Calculated properties

interstitial oxygen in amorphous indium zinc oxide (In:Zn = 1:1), at a site where it rests at charge 0 as a peroxide ion, with O bonded to Zn at 2.16 Å, In at 2.18 Å, In at 2.30 Å, and O bonded to Zn at 2.16 Å, In at 2.16 Å, In at 2.39 Å, Fermi level at the conduction band minimum, against ½O2 | HISS (remark: a learned potential made the glass; not checked against measurements, and a related check on crystals missed; a single hole may be bound too weakly; one site in one model; a lower form of another sort isn't counted) | defect formation energy E^f[X^q] for q = -1 0.40 eV
Cl_O defect in a-In-Zn-O (In/Zn = 1/2), on O site, pre-defect bond distances to Zn/In/In = 1.88/2.03/2.05 Å, EC − EF = 0, w.r.t. ½Cl2 and ½O2 | DD-PBE0 (remark: a learned potential made the glass; not checked against measurements; one site in one model; the ion has left its site, so it's more like an interstitial near a neutral vacancy; includes a lasting rearrangement of the glass) | defect formation energy E^f[X^q] for q = -1 2.26 eV
Ta((CH3)3CN)(N(CH3)2)3(NH3) adsorbed on N-terminated ε-TaN(10-11) | RPBE//rev-vdW-DF2 (remark: the same calculation in rev-vdW-DF2 missed its lab check) | E_f (vs. Ta(s), CH4(g), NH3(g), H2(g)) 9.44 eV
W(CH3)Cl5/W(110) adsorption system | RPBE//rev-vdW-DF2 (remark: the same calculation in rev-vdW-DF2 missed its lab check; some starts fell apart, so it may be short-lived) | E_f (vs. W(s), CH4(g), HCl(g), H2(g)) -0.81 eV
N_O defect in a-Ga-Zn-O (Ga/Zn = 1/2), O site originally coordinated by Ga (1.89 Å) and three Zn (1.96, 2.01, 2.02 Å), EF at the CBM, referenced to ½N2 and ½O2 | hybrid DFT (HSE06) (remark: a learned potential made the glass; not checked against measurements, and a related check on crystals missed; one site in one model) | defect formation energy E^f[X^q] for q = +1 5.48 eV | defect formation energy E^f[X^q] for q = -1 3.78 eV
atomic H coadsorbed with 20.6 preadsorbed Si atoms per nm² on Rh(211), surface cell area 1.07 nm² | r2SCAN+rVV10//rev-vdW-DF2 (remark: the same calculation in rev-vdW-DF2 missed its lab check on clean surfaces; the surface itself rearranges; the layer rearranges into a lower form than its reference; the slab's lower magnetic state isn't used) | formation energy with H2(g) as the reference state -0.40 eV | ΔE_ads relative to the clean surface (positive = weaker adsorption) 0.27 eV
V_O filled by two H in amorphous In-Ga-Zn-O, In:Ga:Zn = 2:1:3, mean across sites, EF at CBM, reservoirs ½O2 and ½H2 | HISS (remark: a learned potential made the glass; not checked against measurements) | defect formation energy E^f[X^q] for q = +2 3.13 eV | defect formation energy E^f[X^q] for q = 0 3.91 eV
N(CH3)2 adsorbed on the Si-terminated (112) surface of tetragonal WSi2 | optB88-vdW//rev-vdW-DF2 (remark: the same calculation in rev-vdW-DF2 missed its lab check) | E_form (ref. CH4(g), NH3(g), H2(g)) 0.48 eV
O-vacancy defect near the interface of an amorphous HfO2 film on amorphous InGaZn4O7, 5.4 Å from interface 1 in a-HfO2, coordinated by 3 Hf, EF at the a-InGaZn4O7 VBM, chemical potential referenced to O2 molecules | DFT (r2SCAN) (remark: one site in one model; the defect moves or rebonds away from this site; not converged with the cell's size; a lower structure may be missing; not checked against measurements) | E^f (q = +2) -0.26 eV
C(CH3)CH2CH2CHCH ring adsorbed on Ir(111) | rev-vdW-DF2 (remark: this method missed its lab check) | formation energy referenced to gas-phase CH4 and H2 4.01 eV
F interstitial in amorphous InGaZnO4 (cooling rate 270 K/ps), fluoride site in the -1 state, F–cation distances 2.17 Å (In), 2.17 Å (In), 2.27 Å (Zn), EF at the CB edge, w.r.t. ½F2 | hybrid DFT (HSE06) (remark: a learned potential made the glass; not checked against measurements; one site in one model) | defect formation energy E^f[X^q] for q = -1 -3.15 eV
F_O defect in a-In-Zn-O (In/Zn = 1/5), O site originally coordinated by three Zn (1.90, 1.91, 1.92 Å) and one In (2.30 Å), EF at the CBM, referenced to ½F2 and ½O2 | DFT (r2SCAN) (remark: a learned potential made the glass; not checked against measurements; one site in one model; may include the glass's own relaxation; the ion has left its site, so it's more like an interstitial near a neutral vacancy; in a larger cell the conduction band may take its electrons) | defect formation energy E^f[X^q] for q = -1 0.47 eV